compound  case  functional  remark  result
methylated amorphous SiO2 (a model of SiOCH), with 2.8 Si-CH3 and 1.4 OH per nm², carrying the product of O-H* + Mo(NtBu)2(NMe2)2 → O-Mo(NtBu)2(NMe2)* + HNMe2  reaction Mo(NtBu)2(NMe2)* + H2 → MoH(NtBu)(NHtBu)(NMe2)*, 1.45 nm² cell, gas at 10 Pa  transition-state theory on HSE06-D3(BJ)//r2SCAN+rVV10  not checked against measurements; one patch of a glass that a learned potential made; the product can fall back, so it assumes a further step that takes 1 s; the reference surface relaxed to a lower form; the slab may have a lower form; with estimated vibrations  log10 of the net rate per site in s⁻¹, ignoring competing reactions (150 °C) -15.3; log10 of the net rate per site in s⁻¹, ignoring competing reactions (250 °C) -11.9; log10 of the net rate per site in s⁻¹, ignoring competing reactions (350 °C) -11.0; log10 of the net rate per site in s⁻¹, ignoring competing reactions (450 °C) -11.1
amorphous Si3N4 with 4.3 NH2 and 4.3 NH per nm²  reaction N-H* + MoF6 → N-MoF5* + HF at a full inhibitor layer of acetic acid (bound by AcOH + NH2* → C2H3O2* + NH3; 4.3 per nm²), 1.16 nm² cell, gas at 10 Pa  transition-state theory on HSE06-D3(BJ)//r2SCAN+rVV10  not checked against measurements; its edge-sharing tetrahedra may be unusually reactive; its electronic state is in doubt; one patch of a glass that a learned potential made; the slab has a lower form; with estimated vibrations  log10 of the net rate per site in s⁻¹, ignoring competing reactions (250 °C) -6.7; log10 of the net rate per site in s⁻¹, ignoring competing reactions (400 °C) -5.3; log10 of the net rate per site in s⁻¹, ignoring competing reactions (550 °C) -4.3
a-HfO2 (6.7 OH/nm²)  reaction O-H* + HfI4 → O-HfI3* + HI at a full inhibitor layer of aniline (bound by aniline + OH* → C6H6N* + H2O; 4.2 per nm²), less one molecule per cell,, surface cell area 1.19 nm², p = 10 Pa  transition-state theory on HSE06-D3(BJ)//r2SCAN+rVV10  not checked against measurements; one patch of a glass that a learned potential made; with estimated vibrations  log10 of the net rate per site in s⁻¹, ignoring competing reactions (150 °C) 2.7; log10 of the net rate per site in s⁻¹, ignoring competing reactions (250 °C) 1.9; log10 of the net rate per site in s⁻¹, ignoring competing reactions (350 °C) 1.3
a-Al2O3 (7.2 OH/nm²)  reaction O-H* + Hf(NMe2)4 → O-Hf(NMe2)3* + HNMe2 (Hf(NMe2)4 = tetrakis(dimethylamido)hafnium) at a full inhibitor layer of acetic acid (bound by AcOH + OH* → C2H3O2* + H2O; 5.4 per nm²), less one molecule per cell,, surface cell area 1.11 nm², p = 10 Pa  transition-state theory on HSE06-D3(BJ)//r2SCAN+rVV10  not checked against measurements; from a constrained structure, not a true saddle; one patch of a glass that a learned potential made; the reference layer relaxed to a lower form; the slab has a lower form; with estimated vibrations  log10 of the net rate per site in s⁻¹, ignoring competing reactions (150 °C) -22.1; log10 of the net rate per site in s⁻¹, ignoring competing reactions (250 °C) -19.0; log10 of the net rate per site in s⁻¹, ignoring competing reactions (350 °C) -16.9
bare Ru(0001)  reaction HfCp(NMe2)3 → Hf(C5H5)(NMe2)2* + NMe2* (HfCp(NMe2)3 = (cyclopentadienyl)tris(dimethylamido)hafnium) at a full inhibitor layer of bis(dimethylamino)dimethylsilane (bound by SiMe2(NMe2)2 → SiC6H17N2* + ½ H2; 1.9 per nm²), 1.57 nm² cell, gas at 10 Pa  transition-state theory on rev-vdW-DF2//r2SCAN+rVV10  not checked against measurements; a product has no bond to the surface, and might desorb; an unconfirmed saddle; the inhibitors move aside, over an unknown barrier; the product can fall back, so it assumes a further step that takes 1 s; with estimated vibrations  log10 of the net rate per site in s⁻¹, ignoring competing reactions (150 °C) -33.5; log10 of the net rate per site in s⁻¹, ignoring competing reactions (250 °C) -29.0; log10 of the net rate per site in s⁻¹, ignoring competing reactions (350 °C) -27.5